Calculated properties

Q: What does MVS give for YTi₂Ir₂ (1 0 0) (I4/mmm) (6.3 Å thick)?
A: The density of states within about 0.2 eV of the Fermi level is 1.057 states/eV per atom.

Task: estimate the DFT (LDA) result for the (101) surface of delta′-Ti2N (I41/amd) (3.7 Å film).
Answer: density of states within about 0.2 eV of the Fermi level 1.383 states/eV per atom

Task: estimate the DFT-r2SCAN result for MgLa₃Al (0 0 1) (Cmcm) (10.9 Å thick).
Answer: density of states within about 0.2 eV of the Fermi level 0.962 states/eV per atom

Q: What does DFT-PBEsol give for Nb₅Ir₄Pd (1 1 0) (P4/mmm) (8.0 Å thick)?
A: The density of states within about 0.2 eV of the Fermi level is 0.935 states/eV per atom.

Q: What does HISS give for a film with its surfaces parallel to the (010) planes of Mg₂PtAg₃O₆ (~14 Å thick ({11-20} of the parent hexagonal lattice), outermost Mg replaced by Ba)?
A: The density of states within about 0.2 eV of the Fermi level is 0.351 states/eV per atom.

Task: estimate the TM result for a film with its surfaces parallel to the (001) planes of CrRh₂ (thickness ≈ 11 Å).
Answer: density of states within about 0.2 eV of the Fermi level 1.182 states/eV per atom, spin polarisation near the Fermi level 33.57 % and largest spin moment on one atom 2.903 μB

Q: What does DFT-HSE06 give for CoCu₃In₆ (P3m1)?
A: The density of states within about 0.2 eV of the Fermi level is 0.252 states/eV per atom.

Q: What does r2SCAN-L give for NbRhNi₂ (Pmmn)?
A: The density of states within about 0.2 eV of the Fermi level is 0.497 states/eV per atom.

Q: What does DFT-r2SCAN give for a film with its surfaces parallel to the (100) planes of BaFeSi₃ (≈8-Å-thick layer with the outermost Fe substituted by Cu, indices in the ordered crystal's lattice basis)?
A: The density of states within about 0.2 eV of the Fermi level is 0.471 states/eV per atom.

Task: estimate the DFT-PBEsol result for Nb₄N₅ (1 0 0) (I4/m) (3.4 Å thick).
Answer: density of states within about 0.2 eV of the Fermi level 0.387 states/eV per atom

Task: estimate the LDA (VWN) result for YAg₂Al (1 1 0) (Fm3̄m) (11.9 Å thick).
Answer: density of states within about 0.2 eV of the Fermi level 0.524 states/eV per atom

Q: What does DFT-PBEsol give for a film with its surfaces parallel to the (100) planes of HfTaSi (≈11-Å-thick layer with the outermost Ta substituted by Zr, indices in the ordered crystal's lattice basis)?
A: The density of states within about 0.2 eV of the Fermi level is 0.758 states/eV per atom.